DFT results

According to r2SCAN meta-GGA, ZnBaPF (P4/nmm) has a band center of the strongest IR absorption of 194 cm^-1, an intensity of the strongest IR band of 1049 km/mol, a total infrared absorption intensity of 1741 km/mol and a max. polar LO freq. of 366 cm^-1.

At the r2SCAN meta-GGA level, SiO₂ (I4̄2d) shows a band center of the strongest IR absorption of 1090 cm^-1, an intensity of the strongest IR band of 1167 km/mol, a total infrared absorption intensity of 2443 km/mol and a max. polar LO freq. of 1236 cm^-1.

According to r2SCAN+U and HSE06, VAlF₅ (Immm) has a band center of the strongest IR absorption of 659 cm^-1, an intensity of the strongest IR band of 666 km/mol, a total infrared absorption intensity of 2253 km/mol and a max. polar LO freq. of 813 cm^-1.

According to r2SCAN+rVV10 and r2SCAN, ZnC₄N₂H₄I₂ (P2₁/m) has a band center of the strongest IR absorption of 1447 cm^-1, an intensity of the strongest IR band of 241 km/mol, a total infrared absorption intensity of 1140 km/mol and a max. polar LO freq. of 3184 cm^-1.

At the r2SCAN+rVV10 and r2SCAN level, CdMgTe₂ (P4̄m2) shows a band center of the strongest IR absorption of 245 cm^-1, an intensity of the strongest IR band of 342 km/mol, a total infrared absorption intensity of 755 km/mol and a max. polar LO freq. of 284 cm^-1.

At the r2SCAN and HSE06 level, Sr₂CuSe₂O₆Cl₂ (P2₁/c) shows a band center of the strongest IR absorption of 651 cm^-1, an intensity of the strongest IR band of 1538 km/mol, a total infrared absorption intensity of 5447 km/mol and a max. polar LO freq. of 865 cm^-1.

At the r2SCAN meta-GGA level, Cu₂CaSiS₄ (I4̄2m) shows a band center of the strongest IR absorption of 515 cm^-1, an intensity of the strongest IR band of 1009 km/mol, a total infrared absorption intensity of 2721 km/mol and a max. polar LO freq. of 550 cm^-1.

At the r2SCAN meta-GGA level, InScSeS (R3m) shows a band center of the strongest IR absorption of 233 cm^-1, an intensity of the strongest IR band of 1411 km/mol, a total infrared absorption intensity of 2631 km/mol and a max. polar LO freq. of 340 cm^-1.

According to r2SCAN+rVV10 and PBEsol+U, UPt₃Cs₂S₆ (Fmmm) has a band center of the strongest IR absorption of 261 cm^-1, an intensity of the strongest IR band of 443 km/mol, a total infrared absorption intensity of 1489 km/mol and a max. polar LO freq. of 346 cm^-1.

At the r2SCAN meta-GGA level, Ga2Ti2O7 (P21/c) shows a band center of the strongest IR absorption of 590 cm^-1, an intensity of the strongest IR band of 2638 km/mol, a total infrared absorption intensity of 11904 km/mol and a max. polar LO freq. of 1019 cm^-1.

At the r2SCAN meta-GGA level, BaHo2PdO5 (P4/mbm) shows a band center of the strongest IR absorption of 608 cm^-1, an intensity of the strongest IR band of 1377 km/mol, a total infrared absorption intensity of 6809 km/mol and a max. polar LO freq. of 713 cm^-1.

According to r2SCAN meta-GGA, Al₄Sc₂Sr₆O₁₅ (C2) has a band center of the strongest IR absorption of 328 cm^-1, an intensity of the strongest IR band of 1659 km/mol, a total infrared absorption intensity of 19904 km/mol and a max. polar LO freq. of 962 cm^-1.

According to r2SCAN meta-GGA, VGaO₄ (Cmcm) has a band center of the strongest IR absorption of 668 cm^-1, an intensity of the strongest IR band of 1528 km/mol, a total infrared absorption intensity of 5222 km/mol and a max. polar LO freq. of 1032 cm^-1.

According to r2SCAN+U and HSE06, orthorhombic GaFeO₃ (Pna2₁) has a band center of the strongest IR absorption of 429 cm^-1, an intensity of the strongest IR band of 573 km/mol, a total infrared absorption intensity of 4221 km/mol and a max. polar LO freq. of 759 cm^-1.

According to r2SCAN meta-GGA, CuLaCaSeS₂ (Cmcm) has a band center of the strongest IR absorption of 203 cm^-1, an intensity of the strongest IR band of 764 km/mol, a total infrared absorption intensity of 2185 km/mol and a max. polar LO freq. of 307 cm^-1.

According to r2SCAN meta-GGA, ZrCaN₂ (R3̄m) has a band center of the strongest IR absorption of 240 cm^-1, an intensity of the strongest IR band of 4272 km/mol, a total infrared absorption intensity of 8482 km/mol and a max. polar LO freq. of 613 cm^-1.

According to r2SCAN meta-GGA, Zn₃LaAs₃ (Pnma) has a band center of the strongest IR absorption of 168 cm^-1, an intensity of the strongest IR band of 431 km/mol, a total infrared absorption intensity of 2537 km/mol and a max. polar LO freq. of 242 cm^-1.

At the r2SCAN and HSE06 level, Eu3GaO6 (Cmc21) shows a band center of the strongest IR absorption of 337 cm^-1, an intensity of the strongest IR band of 886 km/mol, a total infrared absorption intensity of 7181 km/mol and a max. polar LO freq. of 670 cm^-1.

At the r2SCAN meta-GGA level, CaTiP₂O₈ (C2/m) shows a band center of the strongest IR absorption of 913 cm^-1, an intensity of the strongest IR band of 3171 km/mol, a total infrared absorption intensity of 14318 km/mol and a max. polar LO freq. of 1219 cm^-1.

At the r2SCAN+rVV10 and r2SCAN level, hexagonal CdCsBr₃ shows a band center of the strongest IR absorption of 110 cm^-1, an intensity of the strongest IR band of 134 km/mol, a total infrared absorption intensity of 349 km/mol and a max. polar LO freq. of 176 cm^-1.

According to r2SCAN meta-GGA, TiSrF₆ (Fm3̄m) has a band center of the strongest IR absorption of 549 cm^-1, an intensity of the strongest IR band of 2895 km/mol, a total infrared absorption intensity of 3442 km/mol and a max. polar LO freq. of 685 cm^-1.

At the r2SCAN+rVV10 and r2SCAN level, ZnBi₂F₁₂ (P1̄) shows a band center of the strongest IR absorption of 517 cm^-1, an intensity of the strongest IR band of 400 km/mol, a total infrared absorption intensity of 2591 km/mol and a max. polar LO freq. of 616 cm^-1.

According to r2SCAN meta-GGA, Sr₆ScAlB₆O₁₈ (R3̄) has a band center of the strongest IR absorption of 1220 cm^-1, an intensity of the strongest IR band of 5802 km/mol, a total infrared absorption intensity of 24340 km/mol and a max. polar LO freq. of 1359 cm^-1.

At the r2SCAN meta-GGA level, AgInB₂F₈ (P3̄) shows a band center of the strongest IR absorption of 1037 cm^-1, an intensity of the strongest IR band of 2900 km/mol, a total infrared absorption intensity of 4570 km/mol and a max. polar LO freq. of 1123 cm^-1.

At the r2SCAN meta-GGA level, gamma-Ge₃N₄ (Fd3̄m) shows a band center of the strongest IR absorption of 480 cm^-1, an intensity of the strongest IR band of 6897 km/mol, a total infrared absorption intensity of 9089 km/mol and a max. polar LO freq. of 815 cm^-1.

According to r2SCAN+rVV10 and r2SCAN, PtAg₂F₆ (R3̄) has a band center of the strongest IR absorption of 566 cm^-1, an intensity of the strongest IR band of 676 km/mol, a total infrared absorption intensity of 1253 km/mol and a max. polar LO freq. of 604 cm^-1.

According to r2SCAN+U and HSE06, W₂CrNaO₈ (P2/c) has a band center of the strongest IR absorption of 590 cm^-1, an intensity of the strongest IR band of 2164 km/mol, a total infrared absorption intensity of 10875 km/mol and a max. polar LO freq. of 998 cm^-1.

At the r2SCAN meta-GGA level, MgP₄ (P2₁/c) shows a band center of the strongest IR absorption of 349 cm^-1, an intensity of the strongest IR band of 181 km/mol, a total infrared absorption intensity of 1014 km/mol and a max. polar LO freq. of 473 cm^-1.

At the r2SCAN meta-GGA level, Au₂BaF₈ (I4̄) shows a band center of the strongest IR absorption of 576 cm^-1, an intensity of the strongest IR band of 483 km/mol, a total infrared absorption intensity of 1776 km/mol and a max. polar LO freq. of 640 cm^-1.

According to r2SCAN meta-GGA, Ba(NH3)(BH4)2 (Pnma) has a band center of the strongest IR absorption of 2347 cm^-1, an intensity of the strongest IR band of 616 km/mol, a total infrared absorption intensity of 4420 km/mol and a max. polar LO freq. of 3574 cm^-1.

At the r2SCAN meta-GGA level, CuYSrSeS₂ (Cmcm) shows a band center of the strongest IR absorption of 205 cm^-1, an intensity of the strongest IR band of 642 km/mol, a total infrared absorption intensity of 1958 km/mol and a max. polar LO freq. of 305 cm^-1.

At the r2SCAN meta-GGA level, monoclinic Zn₃B₂O₆ shows a band center of the strongest IR absorption of 1247 cm^-1, an intensity of the strongest IR band of 2133 km/mol, a total infrared absorption intensity of 7594 km/mol and a max. polar LO freq. of 1406 cm^-1.